Computed values

## Ca2C3 [C2/m]
r2SCAN+rVV10 results
volume: 14.4 Å³/atom

## tetragonal MgHgSn2P4 [I-4]
r2SCAN results
mass that the first step takes up as O2: 1.4 %

## tetragonal Fe3B2 [P4/mbm], compare: mixture
RPBE against the same mixture relaxed again results
energy in RPBE above the mixture of its competing phases: 36 meV per atom

## (2-1-16)-oriented rhombohedral CuTaF6 surface [R-3]
r2SCAN+rVV10 results
surface energy: 0.30 J/m2

## orthorhombic Bi3FeO6 [Cmc21]
r2SCAN+U results
volume: 15.4 Å³/atom

## Fe4Ni [R-3m]
r2SCAN results
density: 8.04 g/cm³
energy above competing phases: 22 meV/atom
cohesive energy: 4.70 eV/atom
states at Fermi level: 0.60 per eV per atom

## inverse spinel NiFe2O4 [Imma]
r2SCAN+U, by a search for non-collinear orders results
net moment with spins free to turn: 2.00 μB per formula unit

## corundum (Al2O3), (0001) slab
r2SCAN results
ionization energy: 6.63 eV